We ran DFT-PBE on HfO4Si(001) surface (#14) (10.0 Å slab) and found that its electron affinity is 2.54 eV.
When C5Si3 (#8) is calculated with DFT (LDA), the volume is 11.1 Å³ per atom.
We ran DFT-PBEsol on L12 Fe3Pt(111) surface (#221) (6.5 Å slab) and found that its work function is 4.81 eV.
We ran HSE06@PBE on a neutral O vacancy defect (next to 1 Si) in GeO8SiZr2 (#82) (supercell size: 24 atoms) and found that its theoretical widest gap near the Fermi level is 3.221 eV and its theoretical gap between filled and empty levels is 3.221 eV.
When the (101) surface of NaInTe2 (I4/mcm) (8.1 Å film) is calculated with DFT-PBE, the ionization potential is 4.93 eV.
When Ga2KZn2(100) surface (#129) (8.9 Å slab) is calculated with DFT-PBE, the density of states within about 0.2 eV of the Fermi level is 0.522 states/eV per atom.
We ran DFT-PBEsol on a Se-on-I substitution in a sheet of BrIS2Sb2 (Se doping level: 16.7%) (remark: doubtful) and found that its electron affinity is 5.47 eV.
When CNb2S MAX phase(11-20) surface (8.2 Å slab) is calculated with DFT-PBEsol, the theoretical band gap is 0.00 eV. Experiment gives bulk CNb2S (P63/mmc) a band gap of 0 eV (a metal, no gap).
When CuSe2Zn(11-20) surface (#160) (5.8 Å slab) is calculated with DFT-r2SCAN, the work function is 5.84 eV.
When a neutral F vacancy defect in rhombohedral FLaO (24-atom supercell, elemental reference states) is calculated with DFT-PBEsol, the formation energy is 6.32 eV.
When a 2D sheet of MoSSe (#164) (2 layers thick) is calculated with revPBE, the electron affinity is 4.41 eV.
We ran DFT-PBE on a Bi-on-In substitution in In2Pt (#225) (1 out of 16) and found that its density of states within about 0.4 eV of the Fermi level is 0.426 states/eV per atom.